Crystal  Space group  Theory  Cohesive energy [eV/atom]
tetragonal Li2MgGeS4  I-4  AFQMC  3.863